compound, symmetry, functional, remark, ΔH_f [eV per atom], lab value
Pt2ZrS4Se2, "P3m1, no. 156", SevenNet-0 (machine-learned potential), doubtful: it includes the strain energy of another functional's geometry, -0.69, -
CeTeF, "P63/mmc, no. 194", r2SCAN, -, -2.87, -
Ga4NAsSb2, "P3m1, no. 156", HSE06, doubtful: it includes the strain energy of another functional's geometry, 0.01, -
Sn2PbAu4Ag, "Pmm2, no. 25", PBEsol, -, -0.01, -
Ti5In2, C2/m, LDA, doubtful: it includes the strain energy of another functional's geometry, -0.15, -
LiNa5SbAs, "R3m, no. 160", PBEsol, -, -0.38, -
TaW4Cr4, I4/mmm, r2SCAN+rVV10, -, 0.14, -
Au5Cu, "C2/m, no. 12", r2SCAN-L, doubtful: it includes the strain energy of another functional's geometry, 0.01, -
ZrI2, R3m, r2SCAN+D3(BJ), -, -1.27, ZrI2 (phase not stated): formation enthalpy -259 kJ/mol (298 K)
ReLaRb2N4, "I-4, no. 82", PBEsol, -, -0.63, -
CuInSe, "R-3m, no. 166", MACE-MPA-0 (machine-learned potential), -, 0.03, -
Ni3Li2As, "R-3m, no. 166", r2SCAN+rVV10, doubtful: it includes the strain energy of another functional's geometry, -0.29, -
SnCd5S5Te, "P3m1, no. 156", LDA, doubtful: it includes the strain energy of another functional's geometry, -0.46, -
MgBa5Te5S, "Cm, no. 8", BEEF-vdW, doubtful: it includes the strain energy of another functional's geometry, -1.68, -
Cu2CdSiS4, Ama2, PET-OMat-S (machine-learned potential), -, -0.38, -
Ba10N4SeS3, "P1, no. 1", HSE06, -, -1.17, -
Ba2C3, Pnnm, PBEsol+D3, -, 0.03, -
Be2Sn2PbTe5, "I4mm, no. 107", PBEsol, -, -0.03, -
Mn2B2Ge, "Cmmm, no. 65", RPA@PBEsol, doubtful: it includes the strain energy of another functional's geometry, -0.09, -
Zr3P, "I-4, no. 82", BEEF-vdW, -, -0.84, -
Ni2Ag2Sn3, Amm2, PET-OMat-S (machine-learned potential), -, 0.08, -
Mg2AsSb3, Cmc21, r2SCAN, -, -0.11, -
K3O4F, I4/mmm, SevenNet-0 (machine-learned potential), -, -1.35, -
C5FeSe5, "C2/c, no. 15", MS-PBEl, doubtful: it includes the strain energy of another functional's geometry, 1.00, -